An O atom (bonded to 3 In at 2.10 to 2.17 Å) in amorphous In2O3 (defect-free, quenched sample 7) was studied in HSE06 on r2SCAN geometries (remark: such values missed their lab check; a learned potential made the glass), where its C_Q (e²qQ/h) of ¹⁷O equals 1.97 MHz. Within HSE06 on r2SCAN geometries, an O atom (bonded to 3 Ga; 2.86 Å from the defect) at an O vacancy (charge +2; the missing O was bonded to 1 In and 2 Ga; nearest metals In at 2.3 Å, Ga at 2.5 Å, Ga at 2.9 Å, Ga at 3.1 Å and Ga at 3.3 Å) in a-InGaO (In:Ga = 1:5) (remark: such values missed their lab check; a learned potential made the glass; includes a lasting rearrangement of the glass) is found to have a C_Q (e²qQ/h) of ¹⁷O of 4.33 MHz. An O atom (bonded to 2 Ga and 1 Zn; 2.53 Å from the defect) at an O vacancy holding two H (charge +2; as one H on metal and a hydroxyl; the missing O was bonded to 2 Ga and 1 Zn; nearest metals Ga at 1.8 Å, Ga at 1.9 Å, Zn at 2.6 Å, Ga at 2.9 Å and Ga at 3.7 Å) in amorphous In-Ga-Zn oxide (In:Ga:Zn = 1:4:1) was studied in r2SCAN (remark: such values missed their lab check; a learned potential made the glass), where its C_Q (e²qQ/h) of ¹⁷O equals 5.39 MHz and its quadrupole asymmetry parameter η equals 0.40. Within r2SCAN, an O atom (bonded to 1 In, 1 Ga and 1 Zn at 1.83 to 2.09 Å) in amorphous indium gallium zinc oxide with an atomic ratio of In:Ga:Zn = 5:1:6 (non-defective cell, melt-quench realization 5) (remark: such values missed their lab check; a learned potential made the glass) is found to have a C_Q (e²qQ/h) of ¹⁷O of 4.71 MHz and a quadrupole asymmetry parameter η of 0.41. Within HSE06 on r2SCAN geometries, an O atom (bonded to 4 Zn; 2.91 Å from the defect) at an O vacancy holding two H (charge 0; as two H on metals; the missing O was bonded to 1 In and 3 Zn; nearest metals Zn at 1.8 Å, In at 1.8 Å, Zn at 2.2 Å, Zn at 2.7 Å and In at 3.2 Å) in a-InZnO (In:Zn = 1:2) (remark: such values missed their lab check; a learned potential made the glass) is found to have a C_Q (e²qQ/h) of ¹⁷O of 1.63 MHz. Within HSE06 on r2SCAN geometries, an O atom (bonded to 1 In, 1 Ga and 1 Zn; 3.44 Å from the defect) at an O vacancy with one H 4.0 Å away (charge -1; as H on metal; the missing O was bonded to 2 In and 2 Zn; the metals nearest to the vacant site are In at 1.3 Å, In at 1.7 Å, In at 2.8 Å, Zn at 3.8 Å and Ga at 3.8 Å) in amorphous indium gallium zinc oxide with an atomic ratio of In:Ga:Zn = 3:1:2 (remark: such values missed their lab check; a learned potential made the glass; metals trap two of the electrons, and in HSE06 such forms are almost never as stable as charge +1) is found to have a C_Q (e²qQ/h) of ¹⁷O of 6.10 MHz. An O atom (bonded to 2 In and 2 Zn; 3.09 Å from the defect) at an O vacancy (charge +2; the missing O was bonded to 2 In and 2 Zn; nearest metals Zn at 2.4 Å, In at 2.5 Å, Zn at 2.7 Å, In at 2.8 Å and Zn at 2.9 Å) in a-InZnO (In:Zn = 1:1) was studied in r2SCAN (remark: such values missed their lab check; a learned potential made the glass), where its C_Q (e²qQ/h) of ¹⁷O equals 5.18 MHz and its quadrupole asymmetry parameter η equals 0.31. Within HSE06 on r2SCAN geometries, an O atom (bonded to 2 Ga and 1 Zn; to 2 Ga without the defect; 2.87 Å from the defect) at an O vacancy with one H 4.8 Å away (charge -1; as H on metal; the missing O was bonded to 1 In and 2 Zn; the metals nearest to the vacant site are In at 1.4 Å, Zn at 2.0 Å, Zn at 2.5 Å, Zn at 3.1 Å and Zn at 3.3 Å) in amorphous In-Ga-Zn oxide (In:Ga:Zn = 1:1:2) (remark: such values missed their lab check; a learned potential made the glass; metals trap two of the electrons, and in HSE06 such forms are almost never as stable as charge +1) is found to have a C_Q (e²qQ/h) of ¹⁷O of 5.20 MHz.